Formula  Symmetry  Theory  Result
magnesium metaborate  Pbcn  r2SCAN  nearest neighbours (B–O) 1.33 Å; nearest neighbours (Mg–O) 1.99 Å
C₁₀H₆CdN₁₂  I4₁/amd  r2SCAN+rVV10  hole mass (in the ab plane) 14 m_e; hole mass (along c) 18 m_e